Simulation summary

* Ta4TiV3Fe4 in P2/m: DFT-r2SCAN elastic Debye temperature 386.4 K
* Sn2Si11C in Imm2: PET-OMat-S (machine-learned potential) elastic Debye temperature 459.3 K